## HfPdNiAl [P-3m1], (10-10) surface, 10.8 Å film
r2SCAN+rVV10 results
electronic DOS in a window of about ±0.2 eV centered on the Fermi energy: 0.559 states/eV per atom

## CrRh₃ [P6₃/mmc]
DFT-LDA results
electronic DOS in a window of about ±0.2 eV centered on the Fermi energy: 1.108 states/eV per atom
spin polarization near the Fermi level: 15.01 %
largest local spin magnetic moment μ_spin: 0.393 Bohr magnetons

## Ba₂SrCa [P4mm]
r2SCAN+D3(BJ)-ATM+SOC results
electronic DOS in a window of about ±0.2 eV centered on the Fermi energy: 1.171 states/eV per atom
mean magnitude of the group velocity on the Fermi surface: 2.178 10⁵ m/s

## SrCuCrAs₂(100) slab [I4̄m2], film thickness 6.0 Å
HSE results
electronic DOS in a window of about ±0.2 eV centered on the Fermi energy: 0.259 states/eV per atom
spin polarization near the Fermi level: 81.96 %
largest local spin magnetic moment μ_spin: 3.499 Bohr magnetons